DFT results

We ran PBEsol on the band of the Si-O stretch of OH bonded to La and Si (one mode per cell) at the reacting site after the step La-O-H* + Hf(NMe2)4 → La-O-Hf(NMe2)3* + HNMe2 (earlier: LaCp3 binds at O-H and loses Cp as CpH, then H2O replaces the grafted group's Cp with OH, releasing CpH (twice)) on Q³ α-cristobalite SiO2(101) surface (4.9 SiOH nm⁻²) (1.6 nm² cell) (remark: not checked against measurements; another conformer than in r2SCAN+rVV10; other bonds also changed, which the equation doesn't show; the product may have lower forms; rough, from few k-points) and found that its IR band intensity per simulation cell (sum over both field directions parallel to the surface) is 190 km/mol.

We ran PBEsol on the band of the symmetric Si-Cl stretch of Cl bonded to Si (mixed with the motion of the slab's own bonds; Si-Si stretch of Si bonded to three Cl and Si; the lower in wavenumber of 2 such; one mode per cell) at the reacting site after the step SiHCl3(g) → SiCl3* + H* (at the two atoms of one dimer (bare Si and bare Si)) on clean (2 × 1) Si(001) surface (2.4 nm² cell) (remark: not checked against measurements; the product may have lower forms; less sure, as it couples to atoms that were held) and found that its IR intensity per cell with the field normal to the surface is 3.9 km/mol.